Computed values

an O vacancy with added F near the interface of amorphous Al2O3 on amorphous SiO2, 2.1 Å into the amorphous Al2O3 from interface 1 | HISS (remark: one site in one model; includes a wider rearrangement of the stack; not checked against measurements) | Eb(F) at EF = EC of a-Al₂O₃ (vs. free F atom, Eb > 0 means bound) 7.16 eV
N dangling bond (backed by two Si) with added F near the interface of Si₃N₄ on the polar faces of GaN, a-Si₃N₄/GaN(000-1) N-face, interface 2, 1.8 Å into the a-Si₃N₄ | hybrid DFT (HSE06) (remark: one site in one model; the site was built around H, so may be tight; a lower structure may be missing; a nearby site is lower; a lower state of another sort isn't counted; not checked against measurements) | binding energy of F relative to a free F atom (positive if bound), charge state 0 before and after binding 2.20 eV
F-decorated O vacancy near the interface of amorphous ZrO₂ on amorphous SiO₂, 0.3 Å from interface 1 on the amorphous ZrO₂ side | hybrid DFT (HSE06) (remark: one site in one model; a lower structure may be missing; not checked against measurements) | Eb(F) at EF = EV of a-ZrO₂ (vs. free F atom, Eb > 0 means bound) 2.77 eV | F binding energy with EF at midgap of a-ZrO₂ (free-atom reference, positive = bound) 5.30 eV
F-decorated O vacancy near the interface of amorphous La₂O₃ on amorphous SiO₂, 0.5 Å from interface 1 on the amorphous La₂O₃ side | hybrid DFT (HSE06) (remark: one site in one model; a nearby site is lower; a lower state of another sort isn't counted; a lower structure may be missing; not checked against measurements) | Eb(F) at EF = EV of a-La₂O₃ (vs. free F atom, Eb > 0 means bound) 5.52 eV
F-decorated O vacancy near the interface of amorphous Hf₀.₅Zr₀.₅O₂ on amorphous SiO₂, 0.3 Å from interface 1 on the amorphous Hf₀.₅Zr₀.₅O₂ side | HISS (remark: one site in one model; not checked against measurements) | binding energy of F relative to a free F atom (positive if bound), charge state +1 before and after binding 7.11 eV | binding energy of F relative to a free F atom (positive if bound), charge state 0 before and after binding 4.85 eV
P vacancy decorated with F near the interface of a pseudomorphic In₀.₅Ga₀.₅As layer on InP(001), z = 2.3 Å into InP, with z = 0 at interface 1 | HISS (remark: one site in one model; not checked against measurements) | binding energy of F relative to a free F atom (positive if bound), charge state +2 before and after binding 5.52 eV | binding energy of F relative to a free F atom (positive if bound), charge state +1 before and after binding 4.54 eV | binding energy relative to an isolated F atom (positive if bound) with the Fermi level at the valence band maximum of In₀.₅Ga₀.₅As 5.27 eV | binding energy with respect to free atomic fluorine for a mid-gap Fermi level in In₀.₅Ga₀.₅As (positive means favourable) 4.86 eV
Si_2Ge≡Ge• dangling bond with added F, near the SiO₂/relaxed Si₀.₇₅Ge₀.₂₅(001) interface, z = 0.9 Å into Si₀.₇₅Ge₀.₂₅, with z = 0 at interface 1 | HISS (remark: one site in one model; the site was built around H, so may be tight; a lower structure may be missing; not checked against measurements) | binding energy of F relative to a free F atom (positive if bound), charge state 0 before and after binding 4.93 eV | binding energy relative to an isolated F atom (positive if bound) with the Fermi level at the valence band maximum of Si₀.₇₅Ge₀.₂₅ 4.93 eV | binding energy with respect to free atomic fluorine for a mid-gap Fermi level in Si₀.₇₅Ge₀.₂₅ (positive means favourable) 4.93 eV | BE w.r.t. free F atom (positive = bound, EF at Si₀.₇₅Ge₀.₂₅ CB edge) 4.45 eV
N_O with added F near the a-Al₂O₃/a-InGaZnO₄ interface, 2.5 Å from interface 1 on the amorphous InGaZnO₄ side | hybrid DFT (HSE06) (remark: one site in one model; includes a wider rearrangement of the stack; an unsure charge correction; not checked against measurements) | binding energy of F relative to a free F atom (positive if bound), charge state +4 before and after binding 3.69 eV
N on O's site with added F near the interface of amorphous SiO2 on amorphous InGaZnO4 (model 2), 1.5 Å into the amorphous InGaZnO4 from interface 1 | hybrid DFT (HSE06) (remark: one site in one model; the defect moves or rebonds away from this site; an unsure charge correction; includes a wider rearrangement of the stack; its depth differs with its charge; not checked against measurements) | binding energy of F relative to a free F atom (positive if bound), charge state +4 before and after binding 3.50 eV
sulfur-vacancy–fluorine complex near the interface of amorphous-SiO₂-capped monolayer MoS₂, within 1L MoS₂, 1.5 Å away from interface no. 1 | r2SCAN+rVV10 (remark: one site in one model; not checked against measurements) | binding energy of F relative to a free F atom (positive if bound), charge state 0 before and after binding 4.49 eV | Eb relative to an isolated F atom (positive if bound), EF at the valence-band maximum of monolayer MoS₂ 5.45 eV | binding energy (positive if bound) relative to a free F atom, Fermi level at mid-gap of monolayer MoS₂ 4.58 eV
an N vacancy with added F near the interface of Si3N4 on Si(001), 0.3 Å into the amorphous Si3N4 from interface 1 | HISS (remark: one site in one model; the defect moves or rebonds away from this site; includes a wider rearrangement of the stack; its depth differs with its charge; not checked against measurements) | Eb vs. free F atom (EF = EC of Si, positive if bound) 6.15 eV
Si dangling bond (backed by three Si) with added F near the interface of HfO2/SiO2 on Si(001), in the silicon, 0.6 Å away from interface 1 with SiO₂, top (001) face | hybrid DFT (HSE06) (remark: one site in one model; the site was built around H, so may be tight; a lower structure may be missing; not checked against measurements) | binding energy of F relative to a free F atom (positive if bound), charge state 0 before and after binding 5.66 eV | dissociation energy to release a free F atom with the Fermi level at the VBM of Si (positive if bound) 5.66 eV | dissociation energy to release a free F atom with the Fermi level at midgap of Si (positive if bound) 5.66 eV | Eb vs. free F atom (EF = EC of Si, positive if bound) 5.35 eV
N vacancy plus F close to the interface between Al₂O₃ and the (0001) face of GaN, d = 0.9 Å into GaN, interface 2: N-polar GaN(000-1)/Al₂O₃ | HISS (remark: one site in one model; not checked against measurements) | binding energy of F relative to a free F atom (positive if bound), charge state +2 before and after binding 6.51 eV | binding energy of F relative to a free F atom (positive if bound), charge state +1 before and after binding 3.89 eV | binding energy of F relative to a free F atom (positive if bound), charge state 0 before and after binding 5.13 eV | binding energy with respect to free atomic fluorine for a mid-gap Fermi level in GaN (positive means favourable) 5.62 eV | BE w.r.t. free F atom (positive = bound, EF at GaN CB edge) 5.13 eV
V_O–F complex near the m-HfO₂(001)/a-SiO₂ interface, 0.8 Å from interface 2, on the monoclinic HfO₂ side | HISS (remark: one site in one model; not checked against measurements) | binding energy of F relative to a free F atom (positive if bound), charge state +1 before and after binding 7.33 eV | binding energy of F relative to a free F atom (positive if bound), charge state 0 before and after binding 6.40 eV
an N dangling bond (backed by three Ga) with added F near the interface of HfO2 on GaN(0001), 1.2 Å into the GaN from interface 2, the N face, (000-1), of GaN against HfO2 | HISS (remark: one site in one model; the site was built around H, so may be tight; a lower structure may be missing; the passivant also bonds to other atoms; not checked against measurements) | binding energy of F relative to a free F atom (positive if bound), charge state 0 before and after binding 2.26 eV | binding energy relative to an isolated F atom (positive if bound) with the Fermi level at the valence band maximum of GaN 2.26 eV
W_Ga with added F near the a-HfO₂/a-InGaZnO₄ interface, 1.4 Å from interface 1 on the amorphous InGaZnO₄ side | hybrid DFT (HSE06) (remark: one site in one model; includes a wider rearrangement of the stack; not checked against measurements) | binding energy of F relative to a free F atom (positive if bound), charge state +2 before and after binding 3.99 eV | binding energy of F relative to a free F atom (positive if bound), charge state +1 before and after binding 5.03 eV | Eb(F) at EF = EV of a-InGaZnO₄ (vs. free F atom, Eb > 0 means bound) 0.54 eV | F binding energy with EF at midgap of a-InGaZnO₄ (free-atom reference, positive = bound) 1.85 eV | Eb(F) at EF = EC of a-InGaZnO₄ (vs. free F atom, Eb > 0 means bound) 3.16 eV
As vacancy with added F near the Al₂O₃/Ga-terminated GaAs(001) interface, 1.7 Å inside GaAs from interface 1, the cation-terminated top GaAs (001) surface capped by Al₂O₃ | hybrid DFT (HSE06) (remark: one site in one model; the defect moves or rebonds away from this site; includes a wider rearrangement of the stack; a lower state of another sort isn't counted; its depth differs with its charge; not checked against measurements) | binding energy with respect to free atomic fluorine for a mid-gap Fermi level in GaAs (positive means favourable) 4.98 eV
a Se vacancy with added F near the interface of amorphous Al2O3 on monolayer WSe2, 1.6 Å into the monolayer WSe2 from interface 1 | HSE06+D3(BJ) (remark: one site in one model; not checked against measurements) | energy released on binding a free F atom, Fermi level at the conduction band minimum of monolayer WSe₂ 5.91 eV
carbon dangling bond (three silicon neighbors) with added fluorine near the interface between SiO₂ and the polar faces of 4H-SiC (model 3), 4H-SiC(000-1) C-face/SiO₂, interface no. 2, 0.9 Å on the semiconductor side | DFT (r2SCAN) (remark: one site in one model; the site was built around H, so may be tight; a lower structure may be missing; not checked against measurements) | binding energy of F relative to a free F atom (positive if bound), charge state 0 before and after binding 3.65 eV | F binding energy EB w.r.t. the free atom in the p-type limit (EF at the VBM of 4H-SiC, positive means bound) 3.65 eV | binding energy relative to an isolated F atom with the Fermi level at midgap of 4H-SiC (positive = bound) 3.65 eV | energy cost of removing the bound F as a free atom with EF at the conduction band edge of 4H-SiC 2.45 eV
an N vacancy with added F near the interface of Al2SiO5 on GaN(0001), 1.5 Å into the GaN from interface 1, the Ga face, (0001), of GaN against Al2SiO5 | hybrid DFT (HSE06) (remark: one site in one model; its depth differs with its charge; not checked against measurements) | binding energy of F relative to a free F atom (positive if bound), charge state 0 before and after binding 5.05 eV | BE w.r.t. free F atom (positive = bound, EF at GaN CB edge) 4.60 eV
F-decorated O vacancy near the interface of amorphous HfO₂ on amorphous Al₂O₃, 0.1 Å from interface 1 on the amorphous Al₂O₃ side | HISS (remark: one site in one model; a nearby site is lower; a lower state of another sort isn't counted; includes a wider rearrangement of the stack; not checked against measurements) | binding energy of F relative to a free F atom (positive if bound), charge state +1 before and after binding 7.38 eV
regular Si-Si bond site with fluorine added near the interface between SiO₂ and a (001)-oriented Si substrate (model 2), distance from interface 1 into the Si: 1.9 Å | DFT (r2SCAN) (remark: one site in one model; the passivant doesn't stay bonded at the defect; the defect moves or rebonds away from this site; its rebonding leaves an atom further out short of a bond; not checked against measurements) | Eb vs. free F atom (EF = EC of Si, positive if bound) 4.10 eV
N vacancy plus F close to the interface between SiO₂ and the (1-100) face of GaN, z = 0.5 Å into GaN, with z = 0 at interface 1 | hybrid DFT (HSE06) (remark: one site in one model; not checked against measurements) | BE w.r.t. free F atom (positive = bound, EF at GaN CB edge) 4.98 eV